First-principles data

HSE06 predicts that monoclinic NbPu3Np2N6 (#12) has a calculated E$_{gap}$ of 0.00 eV.

r2SCAN predicts that Ta2Ru5GaB2 (P4/mbm) has an interband part of Im ε(ω) at a photon energy of 3 eV of 23 and an interband part of Im ε(ω) at a photon energy of 5 eV of 15.

r2SCAN predicts that Sn$_4$Pt (Ccce, #68) has an interband part of Im ε(ω) at a photon energy of 3 eV of 19 and an interband part of Im ε(ω) at a photon energy of 5 eV of 6.1.

HSE06 gives Hf5Te8 (C2/m) a calculated band-gap energy (incl. SOC) of 0.00 eV.

r2SCAN predicts that LiLa(CO3)2 (C2/c) has an elastic constant C$_{46}$ of 20.9 GPa.

r2SCAN gives triclinic W$_2$La$_2$O$_9$ an elastic constant C$_{24}$ of 15.3 GPa, an elastic constant C$_{25}$ of -2.6 GPa, an elastic constant C$_{26}$ of -26.8 GPa, an elastic constant C$_{34}$ of 9.3 GPa, an elastic constant C$_{35}$ of 2.5 GPa and an elastic constant C$_{36}$ of -7.9 GPa.

r2SCAN predicts that zirconium titanate (P2/c, #13) has a m$_h$* along b of 1.7 m0, a hole eff. mass (36° from c) of 1.9 m0 and a m$_h$ at 36° to the (100) plane normal of 4.9 m0.

r2SCAN+U predicts that Mg6NiCoO8 (P4/mmm) has a Pugh ratio (K/G) of 1.41, a longitudinal acoustic velocity of 8.84 km s⁻¹, a transverse speed of sound of 5.33 km s⁻¹, an average speed of sound of 5.90 km s⁻¹, a T$_D$ of 834 K and a lower limit of lattice thermal conductivity of 2.5 W/(m K).

r2SCAN gives PbRbPO$_4$ (P2$_1$/m, #11) a NN P–O separation of 1.53 angstrom, a NN Pb–O separation of 2.33 angstrom and a NN Rb–O separation of 2.90 angstrom.

r2SCAN+rVV10 gives ThSc$_2$Na$_2$Te$_6$ (C2/m, #12) an energy spacing of the two uppermost valence bands of 0.00 eV.

r2SCAN+rVV10 gives La4Bi2SbTe (P2/m) a mean La Bader volume of 24.9 Å3, a mean Bi Bader volume of 46.5 Å3, a mean Sb Bader volume of 45.6 Å3 and a mean Te Bader volume of 44.2 Å3.

r2SCAN predicts that Zr$_2$MgLa (P4mm, #99) has an optical reflectivity R at 450 nm of 59 %, an optical reflectivity R at 550 nm of 65 %, an optical reflectivity R at 633 nm of 66 % and an optical reflectivity R at 650 nm of 66 %.

r2SCAN predicts that AgSr$_3$Si$_2$ (Pnma, #62) has a mean Sr Bader volume of 22.6 Å3, a mean Ag Bader volume of 27.6 Å3 and a mean Si Bader volume of 42.5 Å3.

r2SCAN+rVV10 gives C4H2BrIN2 (Pnma) an energy spacing of the two uppermost valence bands of 0.18 eV.

r2SCAN predicts that Mo$_3$NbTa$_2$ (P4/mmm, #123) has a Re ε$_r$ at 633 nm wavelength of -3.3 and an imaginary part of the dielectric function at 633 nm of 17.

r2SCAN predicts that AlAu$_2$Mg (P4/mmm, #123) has an optical reflectivity R at 450 nm of 84 %, an optical reflectivity R at 550 nm of 83 %, an optical reflectivity R at 633 nm of 80 % and an optical reflectivity R at 650 nm of 80 %.

r2SCAN gives AlAgSr (Pnma, #62) a Drude plasma frequency of 3.04 eV, a root-mean-square Fermi velocity of 4.94 ×10⁵ m/s, a figure of merit ρ$_{0λ}$ of 28.5 ×10⁻¹⁶ Ω m², a smallest principal plasma frequency of 2.72 eV, a maximum plasma frequency of 3.19 eV and a ρλ product along the best axis of 24.0 ×10⁻¹⁶ Ω m².

r2SCAN gives Zn$_3$Mn$_4$Sc$_2$C$_3$ (C2/c, #15) a density of states at the Fermi energy of 0.60 per eV per atom.

r2SCAN gives Cu$_3$BiSe$_3$ (R-3, #148) an electron density-of-states effective mass of 0.72 m0, an effective conduction band density of states (300 K) of 1.5e+19 cm⁻³, an energy difference between the first and second conduction bands of 0.22 eV, an effective hole mass of 0.93 m0, a hole density-of-states effective mass of 4.6 m0 and an effective density of states in the valence band at room temperature of 2.5e+20 cm⁻³.

r2SCAN predicts that InAu$_6$Hf (C2/m, #12) has an E$_{form}$ of -0.31 eV/atom.

r2SCAN gives Zn$_2$Rh$_4$ZrHf (P4/mmm, #123) an absorption cross section per unit volume of a small sphere in water from 400 to 700 nm of 15 μm²/μm³ and an absorption cross section per unit volume of a small sphere in water from 700 to 1350 nm of 4.3 μm²/μm³.

r2SCAN predicts that gordonite (MgAl$_2$(PO$_4$)$_2$(OH)$_2$·8H$_2$O) has a band gap pressure coefficient of 117 meV/GPa, a calculated band-gap deformation potential dE_g/d ln V of -7.18 eV, a calculated a$_V$ (lowest direct gap) of -7.42 eV and a hydrostatic bulk modulus of 61.5 GPa.

r2SCAN predicts that Ir$_5$La$_2$Ge$_3$ (Ibam, #72) has a Drude plasma frequency of 2.21 eV, a root-mean-square Fermi velocity of 2.58 ×10⁵ m/s, a figure of merit ρ$_{0λ}$ of 28.3 ×10⁻¹⁶ Ω m², a smallest principal plasma frequency of 1.80 eV, a maximum plasma frequency of 2.65 eV and a ρλ product along the best axis of 19.5 ×10⁻¹⁶ Ω m².

r2SCAN gives Zn$_3$Au$_2$Pu (P6/mmm, #191) a magnetic moment at the Pu site of 5.16 μB.